First-principles data

Within PBEsol, IrTi7Si8 (No. 6) is found to have a DOS within ~0.4 eV of E_F of 0.492 states/eV per atom.